{"compound": "RhHgAg2F8", "space_group": "P2/m, monoclinic", "method": "r2SCAN meta-GGA", "total magnetic moment per atom [Bohr magnetons per atom]": 0.08}
{"compound": "C4H9Br2NO2Pb2", "space_group": "P-1, triclinic", "method": "r2SCAN+rVV10", "bulk modulus [GPa]": 17}
{"compound": "In4Rh3Ru", "space_group": "P4/mmm, tetragonal", "method": "r2SCAN meta-GGA", "absorption cross section per unit volume of a small sphere in water from 400 to 700 nm [μm²/μm³]": 18, "absorption cross section per unit volume of a small sphere in water from 700 to 1350 nm [μm²/μm³]": 6.5}
{"compound": "MoCrHgF6", "space_group": "P-31c, trigonal", "method": "r2SCAN+U", "theoretical energy band gap [eV]": 2.27}
{"compound": "Ni2Fe3P6TeO24", "space_group": "R3", "method": "r2SCAN+U", "total magnetic moment per atom [Bohr magnetons per atom]": 0.00}
{"compound": "SnAgCsCl6", "space_group": "P312, trigonal", "method": "r2SCAN+rVV10", "theoretical energy band gap [eV]": 2.25}
{"compound": "Ti4CN3", "space_group": "R-3m, rhombohedral", "method": "r2SCAN meta-GGA", "width of the hyperbolic region [eV]": 0.00, "interband ε_2 averaged over 800–2500 nm": 16}
{"compound": "IrYC2", "space_group": "Amm2, orthorhombic", "method": "r2SCAN meta-GGA", "interband imaginary permittivity ε″ at 3 eV": 11, "interband imaginary permittivity ε″ at 5 eV": 7.9}